Simulation summary

Calculations on Ga3InSe5 in No. 5 with DFT-HSE06 yield a computed least direct gap of 2.32 eV and a computed band gap with spin-orbit coupling of 2.17 eV.
With DFT-HSE06, we obtain for Ba2ZnAs2S6 in P21 a computed least direct gap of 2.69 eV.